DFT results

We ran MACE-MPA-0 (machine-learned potential) on Eu2 S1 Te1 (P4/mmm, #123) (remark: without LO-TO splitting) and found that its top zone-centre optical mode is 154 cm⁻¹. We ran r2SCAN meta-GGA on CaBi2SnO6 (R3) (remark: doubtful) and found that its hole eff. mass (directional harmonic avg.) is 8.397 m_0. We ran r2SCAN+D3(BJ) on C16H6N4O4 (P21, #4) (under an applied pressure of 3 GPa) and found that its lowest zone-centre optic mode frequency (negative when imaginary) is 39.62 cm⁻¹. We ran r2SCAN meta-GGA on Cl1 Eu1 H1 (P4/nmm, #129) (-1% [110] uniaxial strain) and found that its net magnetic moment μ is 2.33 μB per atom. We ran WC on Ir2 Mn1 V1 (P4/mmm, #123) and found that its net magnetic moment μ is 0.38 μB per atom. We ran GGA-PBEsol on Ca1 Co1 P2 Rh4 (Immm, #71) and found that its formation energy per atom is -0.73 eV per atom. When BaPbCl4 (P4/mmm) is calculated with DFT-LDA, the θD from the mean sound velocity is 187.5 K. When Ni2 Ti1 Zn1 (P4/mmm, #123) is calculated with GGA-PBEsol, the elastic modulus C13 is 145.6 GPa, the elastic modulus C33 is 215.0 GPa, the elastic modulus C44 is 76.89 GPa, the Poisson's ratio (Hill) is 0.360, the longitudinal sound velocity vl (polycrystalline) is 5.570 km/s and the vt (polycrystal) is 2.608 km/s. When K2NiF4-type Ca2GeO4 (+1% [110] uniaxial strain) is calculated with TPSS, the total energy per atom referenced to zero strain is 0.636 meV atom⁻¹ and the axial stress under uniaxial loading (tensile positive) is 2.001 GPa. We ran SOGGA11-X on Mg2Zn2S2TeSe (Pm) and found that its optical absorption threshold at 10 per micron is 5.566 eV, its power reflection coefficient at 589 nm is 12.76 %, its index of refraction n for 589 nm light is 2.111, its extinction coefficient κ (λ = 589 nm) is 0.000, its index of refraction n for 193 nm light is 3.088 and its extinction coefficient κ (λ = 193 nm) is 0.460. When Cu1 In4 Ni2 (R-3m, #166) is calculated with r2SCAN meta-GGA, the formation energy per atom is -0.06 eV per atom. We ran r2SCAN+D3(BJ) on Hf1 S3 Se1 Zr1 (Cm, #8) and found that its mean atomic volume is 23.2 Å^3/atom. We ran GGA-PBEsol on Al1 P1 S2 Se2 (P1, #1) and found that its θD from the mean sound velocity is 243.6 K. When C3 Lu2 Re2 (C2/m, #12) is calculated with r2SCAN meta-GGA, the formation energy per atom is -0.39 eV per atom. We ran DFT-LDA on Au2 Ga2 Y1 (P4/nmm, #129) and found that its density of states N(E) averaged over approximately EF ± 0.2 eV is 0.484 states/eV per atom. We ran r2SCAN meta-GGA on As1 Cd1 Cs2 K2 P1 (R-3m, #166) (ordered, space group R-3m, 0% unlike pairs) and found that its mean atomic volume is 42.4 Å^3/atom. When Mg4 S7 Se1 Zn4 (P3m1, #156) is calculated with PET-OMat-S+D3(BJ) (machine-learned potential), the mean atomic volume is 21.2 Å^3/atom. When Cu2 Se1 Te2 Ti1 (Cmc21, #36) (-1% [010] uniaxial strain) is calculated with BEEF-vdW (remark: doubtful: the cells may be in different spin or electronic states, so their differences needn't come from the stated change), the mean atomic volume is 22.2 Å^3/atom. When Cs1 Lu1 Te2 (P63/mmc, #194) is calculated with HSE06 hybrid DFT, the mean atomic volume is 38.4 Å^3/atom. We ran GW (G0W0@HSE06) on Mg1 Pb1 Sn1 Te3 (P3m1, #156) and found that its calculated minimum direct energy gap is 1.057 eV. We ran r2SCAN+rVV10 on Ag1 C1 Se3 (R-3c, #167) and found that its density of states N(E) averaged over approximately EF ± 0.2 eV is 0.402 states/eV per atom. We ran GGA-PBEsol on Mn4 Pb1 Si3 Sr2 (Amm2, #38) (same cell size and shape as Sr2Mn4Si3Ge) and found that its density of states N(E) averaged over approximately EF ± 0.2 eV is 0.528 states/eV per atom, its spin polarization around the Fermi energy is 2.56 % and its largest atomic spin magnetic moment is 1.930 Bohr magnetons. We ran DD-RSH-CAM on monoclinic CBr4 (C2/c) (at 2 GPa) and found that its calculated band-gap energy is 4.85 eV. We ran CAM-B3LYP on Al2 Ca1 Te4 (I422, #97) and found that its calculated minimum direct energy gap is 4.863 eV.